First-principles data

the reaction cyclo[CCCH2CHCHCHCH2CH]* + O* → cyclo[CCCH2CHCHCCH2CH]* + OH* on Rh(111) by RPBE//rev-vdW-DF2 (remark: not checked against measurements) → reaction energy (each species adsorbed separately) 0.42 eV
the reaction CH3CH2I* → C2H5* + I* on Ru(0001) by RPBE//rev-vdW-DF2 (remark: not checked against measurements) → reaction energy (each species adsorbed separately) -1.32 eV
the reaction CH2N* → CH2* + N* on Co(0001) by optB88-vdW//rev-vdW-DF2 (remark: not checked against measurements) → reaction energy (each species adsorbed separately) 0.20 eV
bare TiN(100), reaction SiH2I2 → SiH2I* + I*, 1.16 nm² cell by optB88-vdW//r2SCAN+rVV10 (remark: not checked against measurements) → reaction energy (from the separated reactants to the adsorbed products) -2.29 eV
dissociation step *cyclo[CH2CH2CHCHCH] → *CpH + *H on the (100) surface of CoSi (Co/Si-terminated) by rev-vdW-DF2 (remark: not checked against measurements) → reaction energy (each species adsorbed separately) 0.40 eV
clean W(110) surface, reaction HfCp(NMe2)3 → C11H22HfN3* + H* (by C-H scission; HfCp(NMe2)3 = (cyclopentadienyl)tris(dimethylamido)hafnium) at a full inhibitor layer of butanal (bound by butanal → C4H7O* + ½ H2; 4.0 per nm²), 1.48 nm² cell by optB88-vdW//r2SCAN+rVV10 (remark: not checked against measurements; a product has no bond to the surface, and might desorb) → reaction energy (from the separated reactants to the adsorbed products) -0.20 eV
surface dissociation step AlHCl2* + * → AlHCl* + Cl* on Al/Ni-terminated NiAl(110) by optB88-vdW//rev-vdW-DF2 (remark: this method puts whole depositions too far uphill) → reaction energy (each species adsorbed separately) 0.51 eV
decomposition SiH2F* → SiHF* + H* over MnP-structured RhSi (011), Si termination, axes b < a < c by rev-vdW-DF2 (remark: not checked against measurements) → reaction energy (each species adsorbed separately) -0.17 eV
the reaction AlBr3* → AlBr2* + Br* on Mo(111) by r2SCAN+rVV10//rev-vdW-DF2 (remark: this method puts whole depositions too far uphill) → reaction energy (each species adsorbed separately) -0.44 eV
amorphous Si3N4 with 4.3 NH2 and 4.3 NH per nm², reaction N-H* + HfCp2Cl2 → N-Hf(C5H5)2Cl* + HCl (HfCp2Cl2 = dichlorobis(cyclopentadienyl)hafnium) at a full inhibitor layer of acetic acid (bound by AcOH + NH2* → C2H3O2* + NH3; 4.3 per nm²), 1.16 nm² cell by ωB97M-V//r2SCAN+rVV10 (remark: not checked against measurements; a spectator ligand has slipped on or left its metal; its edge-sharing tetrahedra may be unusually reactive; one patch of a glass that a learned potential made; the slab has a lower form) → reaction energy (from the separated reactants to the adsorbed products) 2.49 eV
reaction AlH* → Al* + H* on the Al/Co-terminated CoAl(110) surface by rev-vdW-DF2 (remark: this method puts whole depositions too far uphill) → reaction energy (each species adsorbed separately) -0.25 eV
SiH2F2_ads → SiHF2_ads + H_ads step on the Ru/Si-terminated surface of CsCl-type RuSi(110) by optB88-vdW//rev-vdW-DF2 (remark: not checked against measurements) → reaction energy (each species adsorbed separately) 0.01 eV
the reaction Ir(MeCp)* + H* → Ir* + MeCpH* on Ir(211), MeCpH: 1-methylcyclopentadiene by optB88-vdW//rev-vdW-DF2 (remark: this method puts whole depositions too far uphill) → reaction energy (each species adsorbed separately) 0.25 eV
reaction H2* → 2 H* on Al-terminated RuAl(100) precovered with 14.9 F per nm², 1.07 nm² cell by rev-vdW-DF2 (remark: not checked against measurements; the surface itself rearranges) → reaction energy (each species adsorbed separately) -0.75 eV
the reaction SiClOH* → OH* + SiCl* on Si-terminated Mo3Si(110) by r2SCAN+rVV10//rev-vdW-DF2 (remark: not checked against measurements) → reaction energy (each species adsorbed separately) 0.23 eV
otherwise H-terminated GaN(0001), reaction Ga(CH3)3(g) + NH2* → NH(Ga(CH3)2)* + CH4(g) (exchange with a surface group; the two bonds swap partners) at a surface Ga atom, H on three top atoms in four, a neighbouring Ga bears H, 1.05 nm² cell by RPBE//r2SCAN+rVV10 (remark: not checked against measurements; other bonds change too; the surface rearranged as it relaxed) → reaction energy (from the separated reactants to the separated products) -0.14 eV, reaction energy (from the separated reactants to the adsorbed products, before desorption) -0.08 eV, desorption energy of the gaseous product -0.06 eV